DFT results

compound  functional  remark  result
Pt(001) on HfO2(001) (baddeleyite structure)  r2SCAN+rVV10  this method failed a lab check: a work of adhesion's change between two substrates  interfacial work of separation 1.52 J/m2; min(W_sep, 2γ_metal) 1.52 J/m2; Young–Dupré contact angle 113 degrees
Pt2Si3(10-10)/Ba2TiO4(001) junction  r2SCAN+rVV10  this method failed a lab check: work of separation  interfacial work of separation 1.06 J/m2
C2/m NbTe2(20-1) on I4/mmm Pt2Si(101)  r2SCAN+rVV10  -  interfacial work of separation 0.96 J/m2; minimum interfacial distance 2.69 Å; work function difference (film minus the substrate) -0.04 eV
W(110)/TiSi2(010) (C49 structure) interface  r2SCAN+rVV10  this method failed its lab check  interfacial work of separation 4.54 J/m2; min(W_sep, 2γ_metal) 4.54 J/m2; Young–Dupré contact angle 81 degrees
Pd(111)/LaInO3(100) (orthorhombic perovskite structure) interface  r2SCAN+rVV10  this method failed a lab check: a work of adhesion's change between two substrates  interfacial work of separation 1.58 J/m2; min(W_sep, 2γ_metal) 1.58 J/m2; Young–Dupré contact angle 99 degrees
Mo3Te4(01-12)/Ru2Si(010) junction  r2SCAN+rVV10  -  interfacial work of separation 1.45 J/m2; minimum interfacial distance 2.43 Å; work function difference (film minus the substrate) 0.42 eV
Au(111)/Ti-terminated PbTiO3(100) (tetragonal perovskite structure) interface  r2SCAN+rVV10  this method failed a lab check: a work of adhesion's change between two substrates  interfacial work of separation 0.81 J/m2; min(W_sep, 2γ_metal) 0.81 J/m2; Young–Dupré contact angle 110 degrees
Pm-3m RuAl(110) on P63/mmc Hf3Al3C5(0001)  r2SCAN+rVV10  -  interfacial work of separation 3.67 J/m2; minimum interfacial distance 2.49 Å; work function difference (film minus the substrate) 1.59 eV
CaO2(001)/orthorhombic perovskite BaTiO3(100) junction  r2SCAN+rVV10  -  interfacial work of separation 0.74 J/m2; minimum interfacial distance 1.93 Å; dipole potential step across the interface -0.01 eV
Hf2N2S(0001)/CaZn2P2(0001) junction  r2SCAN+rVV10  -  interfacial work of separation 0.60 J/m2; minimum interfacial distance 2.39 Å; dipole potential step across the interface 0.34 eV
F-43m BP(110) on P4mm BaTiO3(110)  r2SCAN+rVV10  -  interfacial work of separation 1.54 J/m2; minimum interfacial distance 1.44 Å; dipole potential step across the interface 2.02 eV
I4/mmm NbPd3(001) on P21/c ZnAs2(100)  r2SCAN+rVV10  this method failed a lab check: work of separation  interfacial work of separation 2.22 J/m2
K2O(111)/BaTe3(100) junction  r2SCAN+rVV10  -  interfacial work of separation 0.34 J/m2; minimum interfacial distance 3.50 Å; dipole potential step across the interface -2.28 eV
hexagonal La(0001)/Ta2C(01-11) junction  r2SCAN+rVV10  -  interfacial work of separation 2.54 J/m2; minimum interfacial distance 2.71 Å; work function difference (film minus the substrate) -1.17 eV
P63/mmc Ti2AlC(0001) on P63mc BeO(10-10)  r2SCAN+rVV10  this method failed a lab check: work of separation  interfacial work of separation 1.73 J/m2
Pt2Si(100)/CrN(100) junction  r2SCAN+rVV10  this method failed a lab check: work of separation  interfacial work of separation 1.76 J/m2
Ta6S(10-1)/AlB2(0001) junction  r2SCAN+rVV10  -  interfacial work of separation 4.53 J/m2; minimum interfacial distance 2.33 Å; work function difference (film minus the substrate) -2.21 eV
R-3m As(0001) on I-42d CuAlS2(101)  r2SCAN+rVV10  this method failed a lab check: work of separation  interfacial work of separation 0.35 J/m2
Ni(001)/ZnF2(110) (rutile structure) interface  r2SCAN+rVV10  this method failed a lab check: a work of adhesion's change between two substrates  interfacial work of separation 1.05 J/m2; min(W_sep, 2γ_metal) 1.05 J/m2; Young–Dupré contact angle 130 degrees
LaMg3(111)/Nb3S4(10-10) junction  r2SCAN+rVV10  -  interfacial work of separation 1.99 J/m2; minimum interfacial distance 2.54 Å; work function difference (film minus the substrate) -0.06 eV
V3B4(001)/SiC(110) [F-43m] junction  r2SCAN+rVV10  this method failed a lab check: work of separation  interfacial work of separation 4.53 J/m2
Na(100)/Zr9S2(001) junction  r2SCAN+rVV10  -  interfacial work of separation 1.28 J/m2; minimum interfacial distance 3.31 Å; work function difference (film minus the substrate) -0.94 eV
P63mc BeO(0001)A on Pnma LaCrO3(110)  r2SCAN+rVV10  -  interfacial work of separation 2.86 J/m2; minimum interfacial distance 1.51 Å; dipole potential step across the interface -0.66 eV
RbHoS2(10-14)/RbSmS2(10-14) junction  r2SCAN+rVV10  -  interfacial work of separation 1.04 J/m2; minimum interfacial distance 2.75 Å; dipole potential step across the interface 0.07 eV